Within r²SCAN, the (110) surface of YZn4Ga2 (Cmmm) (3.9 Å film) is found to have a surface energy of 1.2 J/m2.
Within rev-vdW-DF2, substitutional Bi on the Sb site in Hg1 Sb2 (No. 164) (dopant: Bi, 5.56%) is found to have a density of states within about 0.4 eV of the Fermi level of 0.340 states/eV per atom.
A 2D slab of S3 Se3 Ti1 Zr2 was studied in r²SCAN+rVV10, where its electron affinity equals 5.5 eV.
In1 Pt4 (No. 87) was studied in PET-OMAD-S (machine-learned potential) (remark: without LO-TO splitting), where its highest zone-center phonon frequency equals 168 cm-1.
Hf1 In1 Mn4 (No. 216) was studied in PBEsol, where its density of states within about 0.4 eV of the Fermi level equals 1.268 states/eV per atom, its spin polarisation near the Fermi level equals 25.76 % and its largest spin moment on one atom equals 0.497 μB.
Substitutional Sn on the P site in Ag2 Li2 P2 Sr1 (No. 166) (site fraction 1/8) was studied in HSE06 (remark: doubtful: it includes the strain energy of another functional's geometry), where its substitution energy equals 1.6 eV.
Within SG4, Al1 Ba1 Ge1 Hg1 Zn1 (No. 5) (remark: doubtful: it includes the strain energy of another functional's geometry) is found to have an energy of mixing from BaZn2AlGe and BaHg2AlGe in the Imm2 structure of -23.94 meV/atom.
Within r²SCAN, the (10-10) As1 Cr1 Pd1 surface (No. 189) (11.2 Å thick) is found to have a density of states within about 0.2 eV of the Fermi level of 0.377 states/eV per atom, a spin polarisation near the Fermi level of 42.77 % and a largest spin moment on one atom of 3.772 μB.
the (100) Ge5 Si1 surface (No. 12) (11.9 Å slab, dangling bonds saturated with H) was studied in HSEsol, where its electron affinity equals 3.2 eV.
Within PBEsol+DMFT, the (100) strontium copper tungstate surface (No. 87) (5.4 Å thick) is found to have a largest lasting moment of a d shell in the paramagnet of 0.843 μB and a largest instantaneous moment of a d shell of 0.940 μB.
Within HSE06, substitutional Ba on the La site (12-fold site) in La4 O1 (No. 166) (site fraction 1/28) is found to have a density of states within about 0.4 eV of the Fermi level of 0.911 states/eV per atom.
Hf1 Si8 Zr7 (No. 8) was studied in optB88-vdW (remark: doubtful: it includes the strain energy of another functional's geometry), where its energy of mixing from HfSi and ZrSi in the Pnma structure equals 0.115 meV/atom.